Within r²SCAN+SOC, the (11$\bar{2}$0) surface of trigonal ScHf$_{2}$N$_{3}$ (scandium hafnium nitride) (space group P$\bar{3}$m1) (9.5 Å slab) is found to have an E$_{vac}$ − E$_{F}$ of 3.17 eV.
The (101) surface of tetragonal WMo$_{4}$Si$_{3}$ (tungsten molybdenum silicide) (space group I4/mcm) (4.4 Å slab) was studied in PBEsol, where its E$_{vac}$ − E$_{F}$ equals 4.55 eV.
Within r2SCAN, the (010) surface of orthorhombic Ba-Cu-Al compound BaCu$_{2}$Al (space group Pmmn) (13.9 Å slab) is found to have an E$_{vac}$ − E$_{F}$ of 3.37 eV.
The (11$\bar{2}$0) surface of hexagonal TaVB$_{4}$ (tantalum vanadium boride) (space group P6/mmm) (7.6 Å slab) was studied in r²SCAN+D3(BJ)-ATM+SOC, where its E$_{vac}$ − E$_{F}$ equals 4.94 eV.